According to r2SCAN+rVV10, SrPb₂O₂I₂ (space group C2/m) has a mean distance from the I site to its 2 nearest neighbours of 3.239 Å.

At the r2SCAN+D3(BJ) level, ordered In₀.₅Ga₀.₅I₃ (space group C2) shows a mean distance from the I site to its 2 nearest neighbours of 2.859 Å.